Calculated properties

r2SCAN run on Ba3NBi (Pm-3m) finished: lowest optical phonon at the zone centre (negative if imaginary) = -154.2 cm⁻¹